[DFT (LDA)] Ga₂STe₂ (C2/m), strained +1.2% in shear between [001] and [010]: electron effective mass = 0.27 m0
[r²SCAN+D3(BJ)] C₁₀H₆O₆ (C2/c), pressure: 4.5 GPa: electron effective mass = 2.08 m0
[BLYP] Ti₂RuNiBi₂ (I-42d), using the Ti₂RuNiSb₂ cell parameters: electron effective mass = 0.93 m0
[DFT-PBEsol] Al₂Ti₂O₇ (C2/c), pressure: 12 GPa: electron effective mass = 1.82 m0
[AK13] MgCuAgI4 (Aem2): electron effective mass = 0.48 m0
[DFT-HSE06] Al₅PAs₃Sb (Imm2), using the Ga₅PAs₃Sb cell parameters (remark: doubtful): electron effective mass = 0.35 m0
[r²SCAN+D4] C₇H₃AtN₄ (P2₁), pressure: 1.5 GPa (remark: doubtful): electron effective mass = 6.30 m0
[DFT-PBEsol] MgZnTe₂O₈ (P2), using the MgZnW₂O₈ cell parameters: electron effective mass = 0.27 m0
[rev-vdW-DF2] Sn5Ge3O8 (P4mm), +2.4% biaxial strain in the (001) plane: electron effective mass = 0.29 m0
[mBJ] BaHfAsPO8 (Cm), +2.4% biaxial strain in the (100) plane, other dimensions held (remark: doubtful): electron effective mass = 1.34 m0
[DFT-PBEsol] Pb₃Be₃S₂Se₄ (Cm) (remark: doubtful): electron effective mass = 0.76 m0
[PBEsol+D3(BJ)] CsSrBi (P4/nmm), at 1 GPa: electron effective mass = 0.17 m0